Computed values

CoP<sub>6</sub>Te<sub>2</sub> (P-62m) by LDA → crystal density 4.888 g/cm³, average nearest-neighbour interatomic distance 2.459 Å, cell parameter a 8.007 Å, cell parameter along the c axis 3.059 Å, mean first-shell distance at the P site 2.304 Å
Li2TaOF5 (P31) by PBE → crystal density 4.988 g/cm³, average nearest-neighbour interatomic distance 1.927 Å, cell parameter a 5.042 Å, cell parameter along the c axis 13.87 Å, avg. NN distance at the Ta site (6 neighbors) 1.962 Å
BiInAgNi<sub>3</sub> (P3m1) by PBEsol → crystal density 11.02 g/cm³, average nearest-neighbour interatomic distance 2.604 Å, cell parameter a 4.409 Å, cell parameter along the c axis 5.442 Å, avg. NN distance at the Ag site (14 neighbors) 2.875 Å
Ir by PBEsol → crystal density 22.67 g/cm³, average nearest-neighbour interatomic distance 2.711 Å, cell parameter a 3.833 Å, avg. NN distance at the Ir site (12 neighbors) 2.711 Å [expt.: density 22.65 g/cm³ (fcc, 0 K), a = 3.839 Å (fcc, synthetic)]
AlInYN<sub>3</sub> (P4mm) by PBEsol → crystal density 6.253 g/cm³, average nearest-neighbour interatomic distance 2.139 Å, cell parameter a 3.296 Å, cell parameter along the c axis 13.34 Å, avg. NN distance at the Y site (6 neighbors) 2.357 Å
V<sub>6</sub>SiAs (Pm-3), uniaxial [001] strain of -1% by r²SCAN → crystal density 6.573 g/cm³, average nearest-neighbour interatomic distance 2.378 Å, shortest Si–neighbor distance in the first coordination shell 2.600 Å, maximum first-shell bond length around silicon 2.621 Å, average lateral strain 0.276 %
Ge<sub>2</sub>Al<sub>2</sub>Se<sub>5</sub> (P-3m1) by rVV10 → crystal density 4.789 g/cm³, average nearest-neighbour interatomic distance 2.689 Å, cell parameter a 3.858 Å, cell parameter along the c axis 15.98 Å, mean first-shell distance at the Se site 2.751 Å
cubic TiPbO<sub>3</sub> (Pm-3m) by PBEsol → crystal density 8.345 g/cm³, average nearest-neighbour interatomic distance 2.123 Å, cell parameter a 3.921 Å, shortest interatomic distance involving Pb 2.773 Å [expt.: a = 3.97 Å (cubic); TiPbO3 (P4mm): density 7.9 g/cm³ (single crystal)]
WMoNa<sub>4</sub>O<sub>8</sub> (F-43m), uniaxial [110] strain of -1.2% by r²SCAN → crystal density 4.473 g/cm³, average nearest-neighbour interatomic distance 1.948 Å, shortest Mo–neighbor distance in the first coordination shell 1.776 Å, maximum first-shell bond length around molybdenum 1.777 Å, average lateral strain 0.338 %
NbTaLi<sub>2</sub>Se<sub>6</sub> (R-3) by PBEsol → crystal density 6.022 g/cm³, average nearest-neighbour interatomic distance 2.555 Å, cell parameter a 6.499 Å, cell parameter along the c axis 17.22 Å, avg. NN distance at the Se site (3 neighbors) 2.567 Å
Ni<sub>5</sub>PdFeRe (P4/mmm) by PBEsol → crystal density 11.46 g/cm³, average nearest-neighbour interatomic distance 2.509 Å, cell parameter a 3.604 Å, cell parameter along the c axis 7.161 Å, avg. NN distance at the Re site (12 neighbors) 2.513 Å
SnHfO<sub>4</sub> (P2<sub>1</sub>2<sub>1</sub>2) by r²SCAN → crystal density 8.322 g/cm³, average nearest-neighbour interatomic distance 2.030 Å, cell parameter a 4.845 Å, cell parameter along the b axis 5.199 Å, cell parameter along the c axis 5.724 Å, avg. NN distance at the Sn site (6 neighbors) 2.078 Å
MgCdSSe (P3m1) by PBE → crystal density 3.898 g/cm³, average nearest-neighbour interatomic distance 2.536 Å, cell parameter a 4.215 Å, cell parameter along the c axis 13.72 Å, avg. NN distance at the Mg site (4 neighbors) 2.534 Å
SnCO<sub>4</sub> (P4/nbm) by PBE → crystal density 6.120 g/cm³, average nearest-neighbour interatomic distance 1.559 Å, cell parameter a 5.118 Å, cell parameter along the c axis 4.033 Å, avg. NN distance at the Sn site (8 neighbors) 2.243 Å
Ag6SiSb (Pmm2) by PBEsol → crystal density 9.513 g/cm³, average nearest-neighbour interatomic distance 2.843 Å, cell parameter a 4.629 Å, cell parameter along the b axis 5.925 Å, cell parameter along the c axis 5.073 Å, avg. NN distance at the Si site (12 neighbors) 2.877 Å
GaAlN<sub>2</sub> (P3m1) by PBE+D3(BJ) → crystal density 5.048 g/cm³, average nearest-neighbour interatomic distance 1.909 Å, cell parameter a 3.055 Å, cell parameter along the c axis 20.31 Å, mean first-shell distance at the Ga site 1.938 Å